1. monoclinic SiOI$_2$ (C2): HSE06 calculated electronic band gap 4.49 eV
2. orthorhombic MgGa$_2$As$_3$H$_3$Se (Cmc2$_1$): r²SCAN calculated electronic band gap 1.80 eV
3. tetragonal LiTaOF$_4$ (P4/n): GW (G0W0 from r2SCAN) calculated electronic band gap 8.12 eV
4. rhombohedral CuZnCl$_3$ (R-3c): HSE06 calculated electronic band gap 2.72 eV
5. orthorhombic TiO(C$_2$O$_4$) (Immm): r2SCAN+rVV10 calculated electronic band gap 2.72 eV
6. monoclinic LiCH$_3$S (P2$_1$/m): HSE06 calculated electronic band gap 3.63 eV
7. orthorhombic CaSnI$_4$ (Pmm2): HSE06 calculated electronic band gap 1.93 eV
8. CaHfO3 (Cmcm): r²SCAN calculated electronic band gap 3.63 eV
9. B2 TiOs (Pm-3m): r²SCAN calculated electronic band gap 0.00 eV; vs measured: band gap 0 eV (B2, a metal, no gap)
10. Th2PON (Amm2): DD-r2SCANH with spin-orbit coupling calculated electronic band gap 1.78 eV
11. cubic MgRu$_2$Sb (Fm-3m): r²SCAN calculated electronic band gap 0.00 eV
12. cubic PaSi$_3$ (Pm-3m): r²SCAN calculated electronic band gap 0.00 eV
13. cubic Cs$_2$TlScCl$_6$ (Fm-3m): r²SCAN calculated electronic band gap 3.79 eV
14. SnNbO3F (Cc): r2SCAN+rVV10 calculated electronic band gap 2.27 eV
15. trigonal KAcPo$_2$ (P-3m1): r2SCAN+rVV10 calculated electronic band gap 1.93 eV
16. LiLaSbAs (P4/nmm): r2SCAN+rVV10 calculated electronic band gap 0.00 eV
17. rhombohedral LiPd$_2$B (R3m): r²SCAN calculated electronic band gap 0.00 eV
18. trigonal PON (phosphoryl nitride) (P3$_2$): HSE06 calculated electronic band gap 7.17 eV
19. orthorhombic Si$_2$AsH (Pnma): HSE06 calculated electronic band gap 1.86 eV
20. orthorhombic KNO$_2$ (potassium nitrite) (Imm2): HSE06 calculated electronic band gap 4.48 eV
21. GaBr3Cl6 (R32): HSE06 calculated electronic band gap 2.80 eV
22. orthorhombic SnSiO$_4$ (Cmmm): HSE06 calculated electronic band gap 4.15 eV
23. rhombohedral HgSi$_2$O$_4$ (R-3m): HSE06 calculated electronic band gap 1.62 eV
24. pyrochlore potassium metatantalate: HSE06 calculated electronic band gap 4.82 eV; vs measured: band gap 4.6 eV (powder)